Simulation summary

r2SCAN+rVV10 run on KNaBeBr4 (P21/m) finished: calculated band gap Eg = 5.08 eV
r2SCAN+U run on Sr2Pb2Cu2RuO8Cl (No. 123) finished: calculated band gap Eg = 0.38 eV
HSE06 run on C20H13I (No. 148) finished: calculated band gap Eg = 3.96 eV
r²SCAN run on YBSe3 (No. 14) finished: calculated band gap Eg = 1.81 eV
HSE06 run on BiMnO4 (No. 141) finished: calculated band gap Eg = 0.67 eV
GW (G₀W₀@r2SCAN) run on fresnoite (Ba2TiSi2O8) finished: calculated band gap Eg = 7.07 eV
r²SCAN run on Ca2RhPdP2 (Pmc21) finished: calculated band gap Eg = 0.00 eV
HSE06 run on AgIr3O9 (No. 11) finished: calculated band gap Eg = 0.00 eV